BeZn8As6 (Cmm2, orthorhombic), temperature: 300 by PET-MAD, anharmonic (SCPH), static frequency at 300 K, on a structure that the potential relaxed and DFT didn't → static frequency of the lowest Γ-point optical phonon at room temperature from SCPH with a machine-learned potential 45 cm^-1